First-principles data

β-Si₃N₄(0001) with OH and NH coverages of 6.0 and 6.0 nm⁻², etch step (*N)2(*NH)Si(OH) + HF(g) → (*N)(*NH)SiF(OH) + *NH (HF breaking the Si-N back bond (to *N), with a neighbouring group of the surface as the proton's relay), periodic slab with a lateral area of 1.50 nm² by RPBE//r²SCAN+rVV10 (remark: r2SCAN+rVV10 missed its lab check on barriers; the surface is metastable, as it has a lower form) -> reaction barrier measured from the adsorbed initial state 1.49 eV, transition-state energy minus the sum of the isolated reactant energies 1.22 eV, reverse activation barrier measured from an intermediate state 0.79 eV, ΔE‡_overall (maximum of Ej − Ei with state j after state i) 1.49 eV
amorphous TiO₂ surface with an OH density of 4.1 nm⁻², reaction O-H* + butanal → O-(butanal·H)*, lateral cell area: 1.46 nm² by ωB97M-V//r²SCAN+rVV10 (remark: r2SCAN+rVV10 missed its lab check on barriers; one patch of a glass that a learned potential made) -> energy barrier with respect to the adsorbed state 0.82 eV, transition-state level, with the zero of energy at the separated reactants -0.43 eV